Calculated properties

* the Ca adatom on Ca/Si-terminated R-3m CaSi2(11-20), top atoms shifted to the lowest form found in the cut's own cell: RPBE (remark: the same calculation in r2SCAN missed its lab check on pure metals' adatoms; its lowest form is Si vacancy plus Si adatom plus Ca adatom; a lower path may exist; may include the magnetism of the slab's underside; uses lower magnetic states in which it wasn't relaxed; this form of the face wouldn't be stable in equilibrium) migration energy perpendicular to [1-10] referenced to the lowest metastable state on the path 1.02 eV, E_TS − E(unreconstructed defect) for migration across [1-10] 1.12 eV
* Ru(ads) on the Os2Al3-type Ru2Al3(110) surface (Al/Ru termination), ideal, unreconstructed surface: RPBE (remark: the same calculation in r2SCAN missed its lab check on pure metals' adatoms; its lowest form is Ru on Al's site plus Al adatom; uses lower magnetic states in which it wasn't relaxed; this ideal face wouldn't be stable in equilibrium) migration energy perpendicular to [-110] referenced to the lowest metastable state on the path 0.74 eV
* Al vacancy on the Al/Cu-terminated (100) surface of C2/m CuAl, most stable ideal bulk termination, β = 125° cell setting: RPBE (remark: the same calculation in r2SCAN missed its lab check on pure metals' adatoms; its lowest form is Al vacancy plus Cu vacancy plus Cu adatom; this ideal face wouldn't be stable in equilibrium) migration energy perpendicular to [0-10] referenced to the lowest metastable state on the path 1.37 eV, E_TS − E(unreconstructed defect) for migration across [0-10] 1.33 eV
* single hafnium atom adsorbed on the Hf/Si-terminated (001) facet of HfSi2 in the C49 structure, ideal, unreconstructed surface: RPBE (remark: the same calculation in r2SCAN missed its lab check on pure metals' adatoms; its lowest form is Hf on Si's site plus Si adatom; a lower path may exist; uses lower magnetic states in which it wasn't relaxed; this ideal face wouldn't be stable in equilibrium) migration energy perpendicular to [100] referenced to the lowest metastable state on the path 2.78 eV, E_TS − E(unreconstructed defect) for migration across [100] 2.89 eV
* the Zr adatom on Al/Zr-terminated L12 Zr3Al(110), ideal cut, lowest-energy termination: RPBE (remark: the same calculation in r2SCAN missed its lab check on pure metals' adatoms; its lowest form is Zr on Al's site plus Al adatom; this ideal face wouldn't be stable in equilibrium) migration energy perpendicular to [001] referenced to the lowest metastable state on the path 0.55 eV
* tetragonal titanium trialuminide [I4/mmm, no. 139], Ti_i defect, Al3Ti-type structure: RPBE (remark: the same calculation in r2SCAN missed its lab check on diffusion in compounds; its lowest form is Ti on Al's site plus Al interstitial) migration energy along c, referenced to the lowest-energy metastable state on the migration path 1.77 eV, transition-state energy for migration along the c axis, referenced to the unreconstructed defect 0.78 eV
* Nb adatom on the C40 NbSi2(10-11) slab terminated by a layer of Si atoms, surface atoms displaced to the lowest-energy structure found in the as-cut cell: RPBE (remark: the same calculation in r2SCAN missed its lab check on pure metals' adatoms; its lowest form is Nb on Si's site plus Si adatom; a lower path may exist; this form of the face wouldn't be stable in equilibrium) migration energy perpendicular to [010] referenced to the lowest metastable state on the path 1.66 eV
* Si vacancy on Ni-terminated δ-Ni2Si(100), lowest-energy termination, no surface reconstruction: RPBE (remark: the same calculation in r2SCAN missed its lab check on pure metals' adatoms; its lowest form is Ni vacancy plus Ni on Si's site; a lower path may exist) migration energy perpendicular to [010] referenced to the lowest metastable state on the path 2.17 eV
* rhombohedral Al5Mo [R-3c, no. 167], Mo_i defect: RPBE (remark: the same calculation in r2SCAN missed its lab check on diffusion in compounds; its lowest form is Mo on Al's site plus Al interstitial; a lower path may exist) migration energy along c, referenced to the lowest-energy metastable state on the migration path 0.68 eV, transition-state energy for migration along the c axis, referenced to the unreconstructed defect 0.29 eV